Simulation summary

compound	case	method	remark	calculated band center of the majority-spin Zr d states within the gap relative to E_VBM [eV]	calculated bottom edge of the Zr d level (majority spin) in the gap relative to the VBM [eV]	calculated top of the spin-majority Zr d states within the gap relative to the valence band maximum [eV]	electron filling of the spin-majority Zr d-derived gap level [%]	Zr weight of the majority-spin Zr d level in the band gap [%]
crystalline GaAs (F-43m) containing 6.25 Zr_Ga impurities per hundred Ga sites (1.4×10²¹ cm⁻³)	periodic array of neutral dopants, at the undoped r2SCAN lattice, no spin-orbit coupling	HSE06 on r²SCAN geometries	not checked against measurements	1.54	1.41	1.70	49	67